DFT results

crystal  space group  case  method  remark  average volume per atom [Å³ per atom]
Ru$_3$PtNiAl$_5$  P4mm  -  DFT (r2SCAN)  -  13.2
Ni$_3$Ag$_2$IrCu$_9$  Cm  -  DFT (r2SCAN)  doubtful  12.4
YNiAl$_4$Ga$_2$  R$\bar{3}$m  -  DFT (r2SCAN)  -  18.6
SnZn$_4$O$_5$  Immm  -  DFT (r2SCAN)  -  11.1
MgZnSiAl$_2$  I4mm  -  DFT-PBEsol  -  17.6
C$_6$H$_{12}$S$_2$  P$\bar{1}$  -  HSE06+D3  -  10.2
C$_{10}$H$_{10}$Br$_6$IN$_2$P  C2/m  at 2 GPa  r²SCAN+D3(BJ)  -  14.2
Mn$_2$Ga$_3$  P4/m  ISPIN = 1  DFT (r2SCAN)  -  12.9
CrTa$_2$Se$_4$  C2/m  -  PET-OMat-S (machine-learned potential)  -  19.7
Y$_2$GaAlN$_4$  C2/m  -1% strain applied along the [010] axis  DFT (r2SCAN)  -  11.7
Zr$_3$SnSi  Cmmm  -  DFT-PBEsol  -  20.1
KPbCoH$_6$  Cm  -  DFT (r2SCAN)  -  12.2